DFT results

compound; space group; case; theory; remark; result
zinc-blende ZnS; -; Mn-for-Zn substitution (MnZn), 1 in 16; DFT (PBEsol); -; "total spin moment m_s of the cell 5 μ_B; max. atomic spin moment m_s 4.088 μ_B"
Cu₃K₂O₁₂Se₄; P1̄, no. 2; P-for-O substitution (PO) (site 5 of 6), 1 in 24; r2SCAN+D3(BJ); -; "total spin moment m_s of the cell 7 μ_B; max. atomic spin moment m_s 0.723 μ_B"
Ba₂N₃Ta; C2/c, no. 15; C-for-N substitution (CN) (site 1 of 4), 1 in 12; PBEsol+SOC; -; "total spin moment m_s of the cell 1.004 μ_B; max. atomic spin moment m_s 0.223 μ_B; highest atom-resolved orbital moment m_L in absolute value 0.002 μ_B"
BaLa₂O₅Pd; P4/mbm, no. 127; Fe-for-Pd substitution (FePd), 1 in 4; PBEsol+SOC; -; "total spin moment m_s of the cell 2.005 μ_B; max. atomic spin moment m_s 1.917 μ_B; highest atom-resolved orbital moment m_L in absolute value 0.219 μ_B"
magnesium boron nitride; P4/mmm, no. 123; Sb-for-B substitution (SbB), 1 in 8; TASK; doubtful: the moment doesn't fit the electron count, so bands are partly filled on this k-mesh; "total spin moment m_s of the cell 0.667 μ_B; max. atomic spin moment m_s 0.185 μ_B"
CaF₆GaLi; P312, no. 149; neutral F vacancy (VF), 27-atom cell; DFT (PBEsol); -; "total spin moment m_s of the cell 1 μ_B; max. atomic spin moment m_s 0.165 μ_B"
strontium orthostannate; P4₂/ncm, no. 138; Bi-for-Sn substitution (BiSn), 1 in 4; r2SCAN+rVV10; doubtful; "total spin moment m_s of the cell 0.375 μ_B; max. atomic spin moment m_s 0.070 μ_B"
6H-Ba₄O₉Ta₂; P6₃/m, no. 176; Pb-for-Ta substitution (PbTa), 1 in 4; r2SCAN+rVV10; -; "total spin moment m_s of the cell 0.994 μ_B; max. atomic spin moment m_s 0.241 μ_B"